SiO<sub>2</sub>-covered Si(110), O atom (bonded to 2 Si at 1.61 to 1.65 Å with an angle of 145°; 4.0 Å from the defect's centre; 0.4 Å into the amorphous SiO2 from the interface) at interstitial O (charge 0; 2.0 Å into the Si from the interface) in a stack by HSE06 hybrid DFT (remark: one small model of the interface) -> net charge on O from ground-state IAO population analysis -0.90 e
amorphous HfO<sub>2</sub>/amorphous InGaZnO<sub>4</sub> heterostructure, O atom (bonded to 3 Hf at 2.06 to 2.12 Å; 3.3 Å from the defect's centre; 1.8 Å into the amorphous HfO2 from the interface) at interstitial O (charge -2; 1.1 Å into the amorphous InGaZnO4 from the interface) in a stack by HSE06 hybrid DFT (remark: one small model of the interface; includes a wider rearrangement of the stack; atoms move off their sites) -> net charge on O from ground-state IAO population analysis -0.78 e
amorphous Al<sub>2</sub>O<sub>3</sub>/amorphous SiO<sub>2</sub> heterostructure, O atom (bonded to 2 Si at 1.61 to 1.62 Å with an angle of 150°; 2.3 Å from the defect's centre; 6.5 Å into the amorphous SiO2 from the other interface) at an O vacancy (charge +1; spin moment 1 μB; 5.9 Å into the amorphous SiO2 from the interface) in a stack by HSE06 hybrid DFT (remark: one small model of the interface) -> net charge on O from ground-state IAO population analysis -0.91 e
amorphous ZrO<sub>2</sub>/amorphous Al<sub>2</sub>O<sub>3</sub> heterostructure, O atom (bonded to 3 Zr at 2.01 to 2.19 Å; 2.5 Å from the defect's centre; 0.7 Å into the amorphous ZrO2 from the interface) at an O vacancy (charge 0; 1.9 Å into the amorphous ZrO2 from the interface) in a stack by HSE06 hybrid DFT (remark: one small model of the interface) -> net charge on O from ground-state IAO population analysis -0.74 e
HfO<sub>2</sub>/SiO<sub>2</sub>/Si<sub>0.75</sub>Ge<sub>0.25</sub>(001) (channel strained to Si), added O atom (bonded to 2 Si at 1.59 to 1.73 Å with an angle of 134°; 1.1 Å into the amorphous SiO2 from the Si0.75Ge0.25/SiO2 interface at the channel's upper face) at a Si dangling bond (backed by one Ge, one O and one Si) with added O (charge -1; 0.3 Å into the amorphous SiO2 from the Si0.75Ge0.25/SiO2 interface at the channel's upper face) in a stack by HSE06 hybrid DFT (remark: one small model of the interface; the alloy is an ordered stand-in) -> net charge on O from ground-state IAO population analysis -0.90 e
amorphous SiO<sub>2</sub>/amorphous InGaZnO<sub>4</sub> heterostructure, O atom (bonded to 1 H at 1.00 Å, 1 Ga at 1.86 Å and 2 Zn at 2.13 to 2.28 Å; bonded to the added H; 6.8 Å into the amorphous InGaZnO4 from the interface) at W on Ga's site with added H (charge +4; 6.8 Å into the amorphous InGaZnO4 from the interface) in a stack by HSE06 hybrid DFT (remark: one small model of the interface; includes a wider rearrangement of the stack; an unsure alignment) -> net charge on O from ground-state IAO population analysis -0.90 e
amorphous HfO2 on amorphous In3GaZn2O8, O atom (bonded to 1 O at 1.46 Å and 2 Hf at 2.19 to 2.32 Å; 2.7 Å from the defect's centre; 3.9 Å into the amorphous HfO2 from the interface) at interstitial O (charge 0; 2.8 Å into the amorphous HfO2 from the interface) in a stack by HSE06 hybrid DFT (remark: one small model of the interface; includes a wider rearrangement of the stack; atoms move off their sites) -> net charge on O from ground-state IAO population analysis -0.46 e
amorphous Al<sub>2</sub>O<sub>3</sub>/amorphous InGaZnO<sub>4</sub> heterostructure, O atom (bonded to 1 H at 0.96 Å, 1 Zn at 1.96 Å and 2 In at 2.20 to 2.36 Å; bonded to the added H; 3.1 Å into the amorphous InGaZnO4 from the interface) at an O vacancy with added H (charge +3; 2.1 Å into the amorphous InGaZnO4 from the interface) in a stack by HSE06 hybrid DFT (remark: one small model of the interface; includes a wider rearrangement of the stack; an unsure alignment; atoms move off their sites; the passivant doesn't stay bonded at the defect) -> net charge on O from ground-state IAO population analysis -0.85 e
HfO2 on Si(001), O atom (bonded to 1 H at 0.96 Å and 2 Hf at 2.11 to 2.19 Å; bonded to the added H; 2.3 Å into the amorphous HfO2 from the interface) at an O vacancy with added 2 H (charge +2; 1.4 Å into the amorphous HfO2 from the interface) in a stack by HSE06 hybrid DFT (remark: one small model of the interface; the passivant doesn't stay bonded at the defect) -> net charge on O from ground-state IAO population analysis -0.75 e
amorphous Al<sub>2</sub>O<sub>3</sub>/amorphous InGaZn<sub>4</sub>O<sub>7</sub> heterostructure, O atom (bonded to 3 Al at 1.76 to 1.83 Å; 3.4 Å from the defect's centre; 4.1 Å into the amorphous Al2O3 from the interface) at an O vacancy with 2 N in place of 2 O beside it (charge 0; 0.7 Å into the amorphous Al2O3 from the interface) in a stack by HSE06 hybrid DFT (remark: one small model of the interface; includes a wider rearrangement of the stack; atoms move off their sites) -> net charge on O from ground-state IAO population analysis -0.92 e
monoclinic HfO2(001) on amorphous SiO2, O atom (bonded to 1 N at 1.36 Å and 2 Hf at 2.12 to 2.25 Å; bonded to the added N; 0.9 Å into the monoclinic HfO2 from the interface) at an O vacancy with added N (charge +2; spin moment 1 μB; 0.3 Å into the amorphous SiO2 from the interface) in a stack by HSE06 hybrid DFT (remark: one small model of the interface; includes a wider rearrangement of the stack; atoms move off their sites) -> net charge on O from ground-state IAO population analysis -0.40 e
1L MoS<sub>2</sub> covered by amorphous HfO<sub>2</sub>, O atom (bonded to 3 Hf at 2.02 to 2.13 Å; 1.8 Å from the defect's centre; 3.3 Å into the amorphous HfO2 from the interface) at an O vacancy (charge +2; 4.2 Å into the amorphous HfO2 from the interface) in a stack by HSE06 on HSE06+D3(BJ) geometries (remark: one small model of the interface) -> net charge on O from ground-state IAO population analysis -0.76 e
amorphous HfO<sub>2</sub>/amorphous InGa<sub>3</sub>Zn<sub>2</sub>O<sub>8</sub> heterostructure, O atom (bonded to 1 Zn at 1.97 Å and 3 Hf at 2.00 to 2.58 Å; 3.6 Å from the defect's centre; 1.6 Å into the amorphous HfO2 from the interface) at an O vacancy (charge +2; 1.1 Å into the amorphous HfO2 from the interface) in a stack by HSE06 hybrid DFT (remark: one small model of the interface; includes a wider rearrangement of the stack) -> net charge on O from ground-state IAO population analysis -0.91 e
film of Hf<sub>0.5</sub>Zr<sub>0.5</sub>O<sub>2</sub> on SiO<sub>2</sub>-covered Si(001), O atom (bonded to 1 Si at 1.65 Å, 1 Hf at 2.14 Å and 1 Zr at 2.25 Å; 2.8 Å from the defect's centre; 0.8 Å into the amorphous SiO2 from the SiO2/Hf0.5Zr0.5O2 interface nearest the channel's lower face) at an O vacancy (charge 0; 0.1 Å into the amorphous SiO2 from the SiO2/Hf0.5Zr0.5O2 interface nearest the channel's lower face) in a stack by HSE06 hybrid DFT (remark: one small model of the interface) -> net charge on O from ground-state IAO population analysis -0.85 e
amorphous Al<sub>2</sub>O<sub>3</sub>/amorphous In<sub>3</sub>GaZn<sub>2</sub>O<sub>8</sub> heterostructure, O atom (bonded to 1 Ga at 1.85 Å, 1 Zn at 1.89 Å and 1 In at 2.19 Å; 3.6 Å from the defect's centre; 1.7 Å into the amorphous In3GaZn2O8 from the interface) at an In vacancy with added H (charge -2; 2.3 Å into the amorphous In3GaZn2O8 from the interface) in a stack by HSE06 hybrid DFT (remark: one small model of the interface; includes a wider rearrangement of the stack; atoms move off their sites) -> net charge on O from ground-state IAO population analysis -0.98 e
La-doped HfO<sub>2</sub>/SiO<sub>2</sub>/Si(001), O atom (bonded to 2 Si at 1.64 Å with an angle of 142°; 2.1 Å from the defect's centre; at the Si/SiO2 interface at the channel's lower face) at a Si dangling bond (backed by two Si and one O) with added Cl (charge 0; 0.4 Å into the amorphous SiO2 from the Si/SiO2 interface at the channel's lower face) in a stack by HSE06 hybrid DFT (remark: one small model of the interface) -> net charge on O from ground-state IAO population analysis -0.89 e